Calculated properties

PET-MAD-S 1.6 (machine-learned potential) gives Ga2AlP3(11-20) (space group P3m1) (3.9-Å-thick slab) a surface energy σ of 0.7 J m-2.

GGA-PBE gives TiMoN2(10-10) (space group P-3m1) (5.0-Å-thick slab) an electronic DOS in a window of about ±0.2 eV centered on the Fermi energy of 0.523 states/eV per atom.

GGA-PBEsol gives a neutral Sb interstitial in CuPt-ordered Ga2AsSb (space group R3m) (28-atom cell) a maximum atomic displacement in the host lattice of 1.435 Å.

optB86b-vdW gives a neutral N interstitial in rock-salt HfN (space group Fm-3m) (32-atom cell) an electronic DOS in a window of about ±0.4 eV centered on the Fermi energy of 0.291 states/eV per atom.

GGA-PBE gives TiTaO4(100) (space group I-4m2) (5.9-Å-thick slab) a ⟨dNN⟩ of 1.918 Å, a film thickness (nucleus to nucleus) of 5.023 Å and a minimum interatomic distance of 1.817 Å.

r2SCAN+rVV10 predicts that the point defect W_i (q = 0) in TaW2MoSe8 (space group Pmm2) (24-atom supercell) (remark: doubtful: the cells may differ in a second way, such as a distortion that only some of them made, so their differences needn't come from the stated change) has an electronic DOS in a window of about ±0.4 eV centered on the Fermi energy of 0.211 states/eV per atom.

PBE+D3(BJ) predicts that the point defect In_P (q = 0) (next to 1 Ga and 3 In) in ordered In0.8Ga0.2P0.4Sb0.6 (space group Cm) (30 atoms per supercell, pure elements as reference) (remark: doubtful: it includes the strain energy of another functional's geometry) has a ΔEf of 1.6 eV.

r²SCAN predicts that the (100) surface of LuOs2Si2 (space group I4/mmm) (4.1 Å film) (remark: doubtful: it includes the strain energy of another functional's geometry) has a surface energy σ of 2.5 J m-2.

r²SCAN gives B substituting for Si (site 4 of 4) in MoSi4C5 (space group P3m1) (1 in 16) a cell parameter a of 3.083 Å, a length of lattice vector c of 12.99 Å, a mean dopant-site bond length (CN = 4) of 1.758 Å and an atomic volume change ΔΩ/Ω0 of -1.640 %.

HSE gives the (11-20) surface of BaAgAs (space group P63/mmc) (4.6 Å film) a computed Eg (direct) of 1.332 eV.

rVV10 predicts that CdAsSe3 (space group R-3) has a B0 of 31 GPa.

r²SCAN gives CoNiGeSi (space group Pmc21) a ΔHf of -0.3 eV atom⁻¹.